[r2SCAN] cubic SrAu4Sn12 (No. 204): ε′(633 nm) = -12, dielectric loss factor ε″ at 633 nm wavelength = 34
[r2SCAN] tetragonal Ti5Rh4Ga (No. 123): ε′(633 nm) = 1.6, dielectric loss factor ε″ at 633 nm wavelength = 16
[r2SCAN] hexagonal YMg15 (No. 187): ε′(633 nm) = -25, dielectric loss factor ε″ at 633 nm wavelength = 13
[r2SCAN+U] orthorhombic Cr2ZrTaO8 (No. 65): ε′(633 nm) = 4.6, dielectric loss factor ε″ at 633 nm wavelength = 0.41